{"formula": "ScFeBi₂O₆", "sg": "P4/mmm", "xc": "MACE-MPA-0 (machine-learned potential)", "elastic stiffness coefficient c44 [GPa]": 70.65, "polycrystalline Poisson's ratio ν (Hill average)": 0.280, "polycrystalline P-wave velocity [km s⁻¹]": 5.593, "polycrystalline transverse sound velocity [km s⁻¹]": 3.092, "θD from elastic constants [K]": 438.5}
{"formula": "InPt₂Ca₂", "sg": "Immm", "xc": "DFT-r2SCAN", "θD from elastic constants [K]": 235.3}
{"formula": "Mn₂GeCl₆", "sg": "C2/m", "case": "parallel spins", "xc": "OFR2", "net magnetic moment μ [μB per atom]": 1.11}
{"formula": "PbAlTe₃", "sg": "P3̄1m", "xc": "r²SCAN+D3(BJ)", "electronic DOS in a window of about ±0.2 eV centered on the Fermi energy [states/eV per atom]": 0.604}
{"formula": "In₂Co₃", "sg": "P3̄m1", "xc": "PET-OMat-S (machine-learned potential)", "volume per atom [Å³/atom]": 16.1}
{"formula": "Mn2Ti3GaS8", "sg": "R-3m", "case": "on the lattice of Mn2Cr3GaS8", "xc": "PBEsol+DMFT", "maximum long-time d-shell magnetic moment in the paramagnetic phase [Bohr magnetons]": 4.220, "instantaneous d-shell moment (maximum over sites) [Bohr magnetons]": 4.296}
{"formula": "Ru₄MoTi₅", "sg": "P4/mmm", "xc": "DFT-HSE06", "heat of formation [eV atom⁻¹]": -0.81}
{"formula": "CsICl6", "sg": "R-3", "xc": "PBEsol+D3(BJ)", "calculated smallest direct gap [eV]": 2.417}
{"formula": "BiBaSe₂F", "sg": "P4/nmm", "xc": "HSE06+BSE", "median optical transition energy [eV]": 1.800}
{"formula": "CoPt2", "sg": "Immm", "case": "spins up-down-up-down", "xc": "AM05", "net magnetic moment μ [μB per atom]": 0.00}
{"formula": "TiMo2SSe5", "sg": "P3m1", "xc": "DFT-HSE06", "remark": "doubtful: it includes the strain energy of another functional's geometry", "heat of formation [eV atom⁻¹]": -0.71}
{"formula": "Ga2Al2PSb3", "sg": "P1", "case": "P1 order with 42% unlike pairs", "xc": "DFT-HSE06", "calculated Eg [eV]": 1.07}
{"formula": "La4Ru4AlGa", "sg": "C2", "case": "+1.2% biaxial strain in the (100) plane", "xc": "DFT-r2SCAN", "unit-cell parameter a [Å]": 10.07, "lattice constant b [Å]": 6.002, "unit cell dimension c [Å]": 7.976, "ρ [g/cc]": 7.830, "mean nearest-neighbour distance [Å]": 2.585, "shortest center-to-vertex distance in the Ru coordination polyhedron [Å]": 2.563}
{"formula": "RhCuRb₂F₆", "sg": "Fm3̄m", "xc": "TASK", "remark": "doubtful", "direction-averaged hole mass mh (harmonic mean) [m_0]": 1.515}
{"formula": "orthorhombic RhGe", "case": "shear strain of +0.75% between the [010] and [001] directions", "xc": "r²SCAN+rVV10", "electronic DOS in a window of about ±0.2 eV centered on the Fermi energy [states/eV per atom]": 0.442, "strain energy Es [meV/atom]": 0.224, "shear stress [GPa]": 0.635}
{"formula": "CH₃Br", "sg": "Cmc2₁", "xc": "HSE06+D3", "me* [m_0]": 0.75}
{"formula": "Zn₂Mg", "sg": "C2/c", "case": "(001) in-plane biaxial strain of +1%", "xc": "DFT (LDA)", "calculated Eg [eV]": 0.00, "observed": "unstrained Zn2Mg (P63/mmc): band gap = 0 eV (metallic, no gap)"}
{"formula": "Cd₆STe₅", "sg": "P3m1", "xc": "Stillinger-Weber (force field)", "volume per atom [Å³/atom]": 32.3}
{"formula": "Ga₂InTeSe₂", "sg": "P3m1", "case": "(0001) in-plane biaxial strain of +1%", "xc": "HSE06+D3", "calculated smallest direct gap [eV]": 0.793, "strain energy Es [meV/atom]": 1.477, "half-trace of the in-plane stress tensor (compression negative) [GPa]": 0.932}
{"formula": "Cu4NiSi2S7", "sg": "C2", "case": "at 3 GPa", "xc": "r²SCAN-L", "electronic DOS in a window of about ±0.4 eV centered on the Fermi energy [states/eV per atom]": 0.382, "spin polarization P close to the Fermi level [%]": -17.88, "maximum site-projected spin moment [Bohr magnetons]": 1.050}
{"formula": "C₇H₆As₂", "sg": "P2₁", "case": "fixed C₇H₆P₂ cell", "xc": "r²SCAN+rVV10", "me* [m_0]": 2.10}
{"formula": "Zn₂Au₂Sr", "sg": "P4/nmm", "xc": "MACE-MPA-0 (machine-learned potential)", "lowest zone-center optical phonon frequency (negative if imaginary) [cm-1]": 20.28}
{"formula": "Ba2HgAsBi", "sg": "Cmc21", "xc": "MACE-MPA-0 (machine-learned potential)", "bulk modulus B0 [GPa]": 27}
{"formula": "Pd5AuBi", "sg": "P4/mmm", "xc": "DFT-HSE06", "calculated Eg [eV]": 0.00}